Simulation summary

r²SCAN gives the (100) Ca2CuF8 surface [C2/m, #12] (8.9 Å thick film) an E_surf of 0.56 J/m2.